Simulation summary

| Compound | Space group | Case | Method | Volume [Å³/atom] |
|---|---|---|---|---|
| AlBP2 | R3m | at p = 4 GPa | PET-OMat-S+D3(BJ) (machine-learned potential) | 15.1 |
| tin silicide (SnSi3) | P3m1 | - | MS2 | 23.4 |
| Ba2NiPdO6 | P-3m1 | - | r²SCAN | 14.1 |
| PbB2ZrS3O3 | P1 | - | SevenNet-l3i5 (machine-learned potential) | 17.8 |
| gold tin arsenide (AuSnAs) | P3m1 | - | HSE06 | 21.7 |
| calcium lanthanum bismuth oxide (Ca2LaBiO6) | R-3 | - | AM05 | 15.8 |
| TlSiP | R3m | - | PET-MAD-S 1.6 (machine-learned potential) | 24.8 |
| Zn2Ge2P2SbAs | P1 | - | r2SCAN+D3(BJ)-ATM | 22.2 |